[RPBE on r²SCAN geometries] tetragonal NW2 [I41/amd, No. 141], Sc-on-W substitution (remark: not checked against measurements; the host's order may not be its lowest): solution energy (against bulk Sc and bulk W) = -2.56 eV
[r²SCAN] cubic AlRh [Pm-3m, No. 221], Zr-on-Rh substitution, element-rich limits at μi = μi(pure element) or where a vacancy formation energy reaches zero, other compounds neglected (remark: not checked against measurements; may not be converged with the cell's size): solution energy (Rh-rich, Zr from bulk Zr) = 3.24 eV, solution energy (Al-rich, Zr from bulk Zr) = 1.46 eV
[RPBE on rescaled r²SCAN geometries] Mo2C [Pbcn], O trapped at a vacancy of Mo, O next to 5 Mo and 2 C, including the vacancy's formation, O taken from H2O with release of H2, removed Mo referred to the pure element (remark: not checked against measurements; a lower form may have been missed): solution energy (without zero-point energy) = 3.82 eV, solution energy (with zero-point energy from r2SCAN) = 3.61 eV
[r²SCAN] cubic NW [Pm-3m, No. 221], Sn-on-W substitution, element-rich limits at μi = μi(pure element) or where a vacancy formation energy reaches zero, other compounds neglected (remark: not checked against measurements): solution energy (W-rich, Sn from bulk Sn) = 4.16 eV, solution energy (N-rich, Sn from bulk Sn) = 3.20 eV
[optB86b-vdW on r²SCAN geometries] orthorhombic Si2Ti [Cmcm, No. 63], Pd-on-Si substitution, most stable of the symmetry-inequivalent sites, chemical-potential limits from the pure elements or the onset of spontaneous vacancies, other compounds neglected (remark: not checked against measurements): solution energy (Ti-rich, Pd from bulk Pd) = -1.47 eV, solution energy (Si-rich, Pd from bulk Pd) = -0.62 eV
[PBEsol on r²SCAN geometries] an extra In atom in amorphous Ga2O3, charge +1, Fermi level at mid-gap, mean over cells' lowest sites (remark: not checked against measurements; a learned potential made the glass; charge or spin leaves the guest in some cells): solution energy (against bulk In) = -1.69 eV, solution energy (against a free In atom) = -4.41 eV
[RPBE on rescaled r²SCAN geometries] tetragonal CNTi2 [I41/amd, No. 141], O in an interstitial position, most stable site, O takes a site of N and pushes that atom out, O next to 6 Ti and 1 C, one N atom moved from its own site to a site of C, host C displaced off the lattice sites, O taken from H2O with release of H2 (remark: not checked against measurements; the lowest interstitial has a host atom off its site, which may take a high barrier to reach; in the undisturbed crystal it would dissolve less, bind to vacancies much more strongly and perhaps move faster): solution energy (without zero-point energy) = 3.23 eV, solution energy (with zero-point energy from r2SCAN) = 3.01 eV
[r²SCAN] additional indium atom in the amorphous La2O3 matrix, defect charge +1, EF at mid-gap, mean over cells (lowest-energy site in each) (remark: not checked against measurements; a learned potential made the glass; the glass settled further in some cells): solution energy (against bulk In) = -0.55 eV, solution energy (against a free In atom) = -2.95 eV